| compound | system | method | remark | binding energy to a neighbouring Mo vacancy (positive if they attract) [eV] | activation energy of the vacancy hop relative to Mo's own (barrier difference less binding) [eV] |
|---|---|---|---|---|---|
| Y on Mo's site in amorphous MoN | mean over sites | RPBE on r2SCAN geometries | not checked against measurements; a learned potential made the glass; the glass settled further at some sites; only 2 sites gave a value; sites were chosen for an easy hop of the host's atom | 1.40 | -2.27 |